Simulation summary

compound  space group  method  result
LiCuAl10O16  #10  DFT-PBEsol  lattice constant a 5.634 Å; lattice constant b 5.671 Å; lattice constant c 7.951 Å; β of the conventional cell 90.09 °
NbSi3C4  #156  DFT-r2SCAN  lattice constant a 3.133 Å; lattice constant c 10.63 Å